Simulation summary

GGA-PBE gives Fe6Si6Zr (No. 191) (remark: doubtful) a density of states within about 0.4 eV of the Fermi level of 0.801 states/eV per atom and a largest spin moment on one atom of 1.393 μB.

LDA predicts that gallium (Ga) (No. 166) has a density of states within about 0.4 eV of the Fermi level of 0.280 states/eV per atom.